| compound | space group | case | method | remark | result | measured |
|---|---|---|---|---|---|---|
| GePb4C | #156 | - | PET-OMAD-S (machine-learned potential) | without LO-TO splitting | highest-frequency Γ mode without LO–TO splitting 677 cm^-1 | - |
| WMoSe2Te2 | #156 | - | HSE06@PBE | - | calculated energy gap 0.98 eV | - |
| WTiO4 | #65 | +1% (010) biaxial strain | GGA-PBE | - | mean density of states in a window of roughly ±0.2 eV centred on EF 0.616 states/eV per atom | - |
| YSc4N5 | #166 | -4.5% (0001) biaxial strain | GGA-PBEsol | - | lattice parameter along the a axis 3.074 Å; c-axis lattice parameter 40.28 Å; ρ 5.119 g/cm³; average nearest-neighbor distance ⟨dNN⟩ 2.214 Å; shortest N nearest-neighbour distance 2.202 Å; largest N–ligand distance in the first coordination shell 2.316 Å | - |
| PI3 | #148 | under uniaxial strain of -1.5% in the [1-100] direction | LDA | doubtful: this method may have relaxed the cell to another structure than the given one | average volume per atom 32.7 A^3/atom | - |
| antiperovskite Ti3AlN | - | under uniaxial strain of +3% in the [110] direction, other dimensions fixed | GGA-PBEsol | doubtful | E(ε) − E(0) 7.962 meV atom⁻¹ | - |
| In2GaAlO6 | #146 | - | GGA-PBE | - | lattice parameter along the a axis 5.265 Å; c-axis lattice parameter 13.80 Å; ρ 6.353 g/cm³; average nearest-neighbor distance ⟨dNN⟩ 1.976 Å; shortest Al nearest-neighbour distance 1.906 Å; largest Al–ligand distance in the first coordination shell 2.023 Å | - |
| ZnIn6SiN8 | #156 | - | GFN1-xTB (tight binding) | - | C44 25.68 GPa | - |
| ordered GaSe0.5S0.5 | #156 | P3m1 ordering, 0% unlike pairs | PET-OMAD-S+D3(BJ) (machine-learned potential) | - | energy per atom referenced to the P-6m2-ordered phase with 33% unlike pairs 0.778 meV atom⁻¹ | - |
| TaNbC2 | P-6m2 | - | PET-OMAD-S (machine-learned potential) | - | average volume per atom 10.9 A^3/atom | - |
| In2GaAl3N6 | Cm | - | GGA-PBEsol | - | hole conductivity effective mass (directional harmonic mean) 1.334 m₀ | - |
| CuPt-ordered InGaP2 | R3m | +1.5% uniaxial strain along [0001] | HSE06@PBE | - | calculated minimum direct band gap 1.391 eV | unstrained InGaP2 (CuPt-ordered, R3m): band gap 1.8 eV (298 K, approximate, spontaneously ordered sample) |